According to LAK on r2SCAN geometries, an O atom (bonded to 1 In and 2 Ga; 3.86 Å from the defect) at an O vacancy (charge +2; the missing O was bonded to 2 In and 1 Zn; nearest metals Zn at 2.1 Å, In at 2.2 Å, In at 2.4 Å, Ga at 3.1 Å and Ga at 3.4 Å) in am-InGaZnO4 (remark: such values missed their lab check; a learned potential made the glass) has an electric quadrupole coupling constant C_Q of the O-17 nucleus of 5.14 MHz.